Computed values

Task: estimate the HSE06 result for Na3ScF6 in P21/c.
Answer: computed E_gap 9.33 eV